Simulation summary

## BaMg2O3 [Immm]
r²SCAN with spin–orbit coupling results
band gap E_g including spin-orbit coupling (r2SCAN): 3.75 eV

## Ba3GaAs3 [Pnma]
r²SCAN with spin–orbit coupling results
band gap E_g including spin-orbit coupling (r2SCAN): 0.54 eV

## CdHF3 [P2_1/c]
r²SCAN with spin–orbit coupling results
band gap E_g including spin-orbit coupling (r2SCAN): 4.64 eV

## YBiO2S [P2_1/m]
r²SCAN with spin–orbit coupling results
band gap E_g including spin-orbit coupling (r2SCAN): 2.23 eV

## Rb2LuSi4O10F [P2_1/m]
r²SCAN with spin–orbit coupling results
band gap E_g including spin-orbit coupling (r2SCAN): 5.18 eV

## C6H7N3O2 [P21/c]
r²SCAN with spin–orbit coupling results
band gap E_g including spin-orbit coupling (r2SCAN): 2.07 eV

## C2H10AlB5N2O10 [Pc]
r²SCAN with spin–orbit coupling results
band gap E_g including spin-orbit coupling (r2SCAN): 6.05 eV

## ordered Ge0.4375Si0.5625 [Pm]
r²SCAN with spin–orbit coupling results
band gap E_g including spin-orbit coupling (r2SCAN): 0.62 eV